Simulation summary

HSE06 on r2SCAN geometries run on amorphous multicomponent oxide with In, Ga and Zn cations in a mole ratio of 2:3:1, Ga atom (bonded to 4 O; 3.73 Å from the defect) at an O vacancy (charge 0; the missing O was bonded to 1 In and 2 Ga; nearest metals Ga at 1.7 Å, Ga at 1.8 Å, In at 2.6 Å, In at 3.2 Å and Zn at 3.5 Å) (remark: such values missed their lab check; a learned potential made the glass) finished: ⁷¹Ga NMR quadrupolar coupling parameter C_Q = 16.5 MHz
hybrid DFT (HSE06) run on interstitial O near the Si(110)/SiO2 interface, 5.7 Å into amorphous SiO2 from interface 2, bonded to 1 H + 1 O at charge 0 and to 1 H + 1 Si at charge -2 (remark: one site in one model; one charge is only metastable; the defect moves or rebonds away from this site; this method missed its lab check) finished: thermodynamic charge-state transition energy (0/-1) from the top of the silicon valence band = 1.15 eV, E_CBM(Si) − ε(0/-1) = -0.02 eV, trap energy ET − EV for the 0/-1 transition, with respect to the a-SiO2 valence band = 4.74 eV, trap level (0/-1) below EC of a-SiO2 = 2.73 eV
ωB97M-V/SMD//B3LYP-D4 run on HF2⁻-induced splitting of the Si–N bond of the water-solvated silicon nitride cluster Si(NH2)3-NH2, associative attack at 1 molar etchant, with 4 more water molecules included explicitly (remark: this method missed its lab check) finished: reactant complex (RC) electronic energy relative to infinitely separated reactants = -57.5 kJ mol⁻¹, electronic energy of transition state 1 (silicon–fluorine bond formation) referenced to the infinitely separated reactants = -43.2 kJ mol⁻¹, electronic energy of INT (adduct) relative to infinitely separated reactants = -107.7 kJ mol⁻¹, ΔE(TS2, Si–N cleavage) relative to separated reactants = -78.1 kJ mol⁻¹, electronic energy change from the isolated reactants to the product complex = -143.3 kJ mol⁻¹
DFT (PBEsol) run on orthorhombic TiSi2 (Fddd, #70), B_i-v_Ti associate, in a hole beside the vacant site, with a the shortest axis and c the longest (remark: not checked against measurements) finished: formation energy relative to that of off-center B on Ti's site = -0.73 eV, ΔEf relative to the most stable B site (Ti-rich limit set by E_f = 0 for a native defect) = 3.91 eV, ΔEf relative to the most stable B site (Si-rich limit set by E_f = 0 for a native defect) = 0.38 eV, formation energy relative to the most stable B site, at the midpoint of the chemical potential range = 2.15 eV
DFT (r2SCAN) run on amorphous multicomponent oxide with In, Ga and Zn cations in a mole ratio of 1:1:4, Zn atom (neighbours O at 1.92, 1.95, 1.99 and 2.12 Å; nearest metal Ga at 2.87 Å; 2.28 Å from the defect) at an O vacancy with one H 2.2 Å away (charge 0; as H on metal; the missing O was bonded to 4 Zn; the metals nearest to the vacant site are Zn at 1.5 Å, Zn at 2.3 Å, Zn at 2.9 Å, Zn at 3.1 Å and Zn at 3.2 Å) (remark: not checked against measurements; a learned potential made the glass; it may ionize in a larger cell; the isotropic part lacks core polarization; this form is never the stable one in HSE06) finished: isotropic ⁶⁷Zn hyperfine coupling constant = 15.3 MHz, smallest-magnitude principal component of the zinc-67 hyperfine interaction = 13.3 MHz, zinc-67 principal hyperfine parameter A of intermediate magnitude = 13.8 MHz, principal value of A(⁶⁷Zn) with the largest magnitude = 18.8 MHz
PBEsol on HSE06 geometries run on rutile SnO2, Co_Sn center, charge -1, spin 2, about D2h symmetry, nucleus: Sn with 6 O at 2.06 to 2.07 Å, 5.86 Å from the atom with the most spin, mean of 4 alike finished: Voronoi spin population of the atom = 0.000 electrons
DFT (r2SCAN) run on amorphous indium-gallium oxide (2:1 In:Ga), H atom (neighbours Ga at 1.56 Å (which has 3 O), In at 2.22 Å (4 O); nearest O at 2.43 and 2.44 Å) at an O vacancy with one H 2.8 Å away (charge -1; as H on metal; the missing O was bonded to 2 In and 2 Ga; the metals nearest to the vacant site are In at 1.8 Å, Ga at 1.9 Å, In at 2.2 Å, Ga at 2.5 Å and Ga at 3.6 Å) (remark: such values missed their lab check, which had only other elements; a learned potential made the glass; metals trap two of the electrons, and in HSE06 such forms are almost never as stable as charge +1; includes a lasting rearrangement of the glass) finished: NQCC C_Q for ²H = 0.085 MHz, ηQ = 0.12
r2SCAN+rVV10 on rev-vdW-DF2 geometries run on bare Pd(111), ordered monolayer of the phosphonic acid C6H7O3P (R-PO(OH)2 → RPO3H* + ½ H2, R = phenyl), 5.09 molecules per nm², 2 per cell (remark: not checked against measurements; r2SCAN+rVV10's magnetism here may be an artefact) finished: bare-substrate work function = 5.35 eV
harmonic transition-state theory on optB88-vdW//rev-vdW-DF2 run on reaction CH3OH* → CH3* + OH* on Ru(10-15) precovered with 1.2 dmpd per nm², 1.69 nm² cell, dmpd: 2,4-dimethylpentadienyl (remark: the same calculation in rev-vdW-DF2 missed its lab check on clean surfaces' barriers) finished: lg(k_fwd/s⁻¹) at 200 °C = 0.0, lg(k_fwd/s⁻¹) at 300 °C = 2.4, lg(k_fwd/s⁻¹) at 400 °C = 4.1, lg(k_rev/s⁻¹) at 300 °C, site-normalised, unit coverages = -9.5, log10(reaction probability per collision from the gas) at 300 °C, site blocking by the layer ignored = -5.6
r2SCAN ΔSCF on r2SCAN+rVV10 geometries run on surface-hydroxylated anatase TiO2(001) (4.7 OH_t/nm²), C atom (bonded to 2 H and 2 C) of intact adsorbed Si(nPr)Cl3, adsorbed at a surface density of 0.78 × 10¹⁴ per cm² (remark: its lab check passed, but had no case like this; the real surface's full reconstruction is left out) finished: C 1s core ionization energy (relative to the vacuum level of the surface with no adsorbate, calibrated using one experimental peak) = 289.90 eV
LAK on r2SCAN geometries run on amorphous multicomponent oxide with In, Ga and Zn cations in a mole ratio of 2:1:2, O atom (bonded to 1 In, 2 Ga and 1 Zn; 2.57 Å from the defect) at an O vacancy with one H 3.5 Å away (charge -1; as H on metal; the missing O was bonded to 2 In and 1 Zn; the metals nearest to the vacant site are In at 1.6 Å, Zn at 1.7 Å, Zn at 1.8 Å, In at 3.6 Å and Zn at 4.0 Å) (remark: such values missed their lab check; a learned potential made the glass; metals trap two of the electrons, and in HSE06 such forms are almost never as stable as charge +1) finished: ¹⁷O C_Q = 1.70 MHz
rev-vdW-DF2 run on clean Cu(100), ordered monolayer of the phosphonic acid C12H24F3O3P (R-PO(OH)2 → RPO3H* + ½ H2, R = 12,12,12-trifluorododecyl) (remark: this kind of calculation missed its lab check) finished: coverage Γ of lowest E per molecule (tested at 3.16, 3.94 and 4.51) = 4.51 molecules/nm²
DFT (r2SCAN) run on amorphous multicomponent oxide with In, Ga and Zn cations in a mole ratio of 1:2:1, Ga atom (bonded to 4 O; 3.87 Å from the defect) at an O vacancy holding one H (charge +1; as H on metal; the missing O was bonded to 1 In, 1 Ga and 1 Zn; nearest metals Ga at 1.8 Å, Zn at 2.3 Å, In at 2.6 Å, Ga at 3.2 Å and Zn at 3.3 Å) (remark: such values missed their lab check; a learned potential made the glass) finished: ⁷¹Ga NMR quadrupolar coupling parameter C_Q = 22.0 MHz, ηQ = 0.19
B3LYP-D4/C-PCM run on TS3 for Sc–N bond cleavage in ScF2(H2O)-NHSc(OH)2(H2O) (ScN cluster model) by aqueous HF2⁻, 3 further explicit waters, etchant at 1 mol/L, a path on which the metal first binds the new group; at this point: Sc-N breaks and H transfer finished: length of the Sc–N bond to the leaving group = 2.929 angstrom, absolute value of the imaginary frequency = 218 1/cm
r2SCAN ΔSCF on r2SCAN+rVV10 geometries run on hydroxylated monoclinic ZrO2(-111), with 4.5 bridging OH per nm², C atom (in C11H19O2; bonded to 3 H and C; one of 6 alike) of reacted 2,2,6,6-tetramethyl-3,5-heptanedione (enol) (split into C11H19O2 (on Zr) and H (on O)), coverage 0.56 per nm² (remark: not checked against measurements; other products may be lower) finished: core-level C 1s binding-energy shift (relative to C bonded to 3 H and C in gaseous Hthd, a mean over 6 such atoms) = -0.84 eV, initial-state part of the C 1s shift (relative to C bonded to 3 H and C in gaseous Hthd, a mean over 6 such atoms) = 0.18 eV, final-state (screening) part of the C 1s shift (relative to C bonded to 3 H and C in gaseous Hthd, a mean over 6 such atoms) = -1.02 eV
LC-ωPBE-D3(BJ)/SMD//B3LYP-D4 run on Si etch reaction in which HF2⁻(aq) accompanied by NH4⁺(aq) cleaves the Si-Si bond of the model cluster SiH2(OH)-SiH3, explicit solvation +3 H2O, 1 M etchant, components pre-bound, second alternative to the lowest path located, associative (addition first) (remark: this method missed its lab check) finished: ΔG‡(25 °C, largest rise from reactants or any earlier minimum) = 95.0 kJ mol⁻¹